First-principles data

Mg₂TiGeO₆ (R3, no. 146)
functional: GLLB-SC
calculated band gap: 5.66 eV

PdAu (R3̄m, no. 166), +2.25% equibiaxial strain in (0001), other strain components zero
functional: BLYP
calculated band gap: 0.00 eV

IrCu₂Al₆ (P2/m, no. 10), at 16 GPa
functional: r²SCAN+rVV10
calculated band gap: 0.00 eV

Sr₂HfSnO₆ (P4/m, no. 83)
functional: WC
calculated band gap: 3.18 eV

Hf₃Zr₄N₇ (C2/m, no. 12), (100) plane strained biaxially by +3%
functional: DFT (LDA)
calculated band gap: 0.00 eV

ordered In₀.₅Al₁.₅O₃ (Cm, no. 8)
functional: DFT-PBEsol
calculated band gap: 2.43 eV

ordered W₀.₅Mo₀.₅S₀.₅Se₁.₅ (P3m1, no. 156), (0001) plane strained biaxially by -1.5%
functional: GW (G₀W₀@PBE)
calculated band gap: 1.18 eV

ordered K₀.₅Li₀.₅HTe (Pm, no. 6), +1.6% uniaxial strain parallel to [001]
functional: HSE06@PBE
calculated band gap: 3.13 eV

Ti₄CN₃ (C2/m, no. 12), (001) plane strained biaxially by +2.25%
functional: DFT (LDA)
calculated band gap: 0.00 eV

Al2S3 (Cc), on the lattice of Ga2S3
functional: HSE06@PBE
calculated band gap: 3.92 eV
measured: unstrained Al2S3 (P61): band gap 4.1 eV

ordered Hf₀.₅Zr₀.₅S₂, two-dimensional (2D) nanosheet, isotropic in-plane strain of +1.5%
functional: WC
calculated band gap: 1.33 eV

ordered GaSe₀.₅S₀.₅ (P3̄m1, no. 164), P3̄m1 ordered phase, 17% dissimilar pairs
functional: PBE0@PBE
calculated band gap: 2.45 eV